Crystal & Space group & Theory & Result \\
\hline
Hf3ZrNb8 & R3m & r2SCAN & electrons per atom (filled shells, Hf 5d) 2.7; band centre from the Fermi level (filled shells, Hf 5d) -1.10 eV; electrons per atom (filled shells, Zr 4d) 2.9; band centre from the Fermi level (filled shells, Zr 4d) -1.03 eV; electrons per atom (filled shells, Nb 4d) 4.4; band centre from the Fermi level (filled shells, Nb 4d) -1.46 eV \\
La$_4$PtSn$_3$ & Pmm2, no. 25 & r2SCAN & nearest neighbours (Pt–Sn) 2.99 Å; nearest neighbours (La–Pt) 3.02 Å; nearest neighbours (Sn–Sn) 3.03 Å; nearest neighbours (La–Sn) 3.27 Å \\
La2CoGaC & P4/mmm & r2SCAN & bulk modulus 83 GPa \\
ordered Mg$_{0.5}$Cd$_{0.5}$S & Pna2$_1$, no. 33 & r2SCAN & distance to the next valence band 0.00 eV \\
YInSe$_3$ & R3m, no. 160 & r2SCAN+rVV10 shifted to the HSE06 gap & calculated onset above band gap 0.21 eV; onset of direct absorption at 10 per μm 2.99 eV; direct absorption at 589 nm 3.0 per μm; efficiency of an ideal solar cell 0.5 μm thick by direct absorption 26.0 % \\
potassium hexafluoroosmate(V) & R$\bar{3}$, no. 148 & r2SCAN & elastic constant (C11) 41.0 GPa; elastic constant (C12) 14.4 GPa; elastic constant (C13) 8.3 GPa; elastic constant (C33) 40.6 GPa; elastic constant (C44) 8.7 GPa; elastic constant (C14) 1.5 GPa \\
RuTaO$_4$ & I4$_1$md, no. 109 & r2SCAN & states at the Fermi level per eV per atom of its element (Ru 4d) 0.37; states at the Fermi level per eV per atom of its element (Ta 5d) 0.020; states at the Fermi level per eV per atom of its element (O 2p) 0.025 \\
TlPaVO$_5$ & C2/c, no. 15 & r2SCAN & electron mass (at 9° from the normal to the bc plane) 9.3 m_e; electron mass (along b) 11 m_e; electron mass (at 9° from c) 18 m_e \\